We ran DFT-r2SCAN on a neutral ruthenium vacancy defect (Vac_Ru) (next to 2 Pt and 10 Ru) in hexagonal PtRu5 in P-62m, no. 189 (ruthenium-rich, 36 atoms/cell) and found that its E_f is 2.12 eV.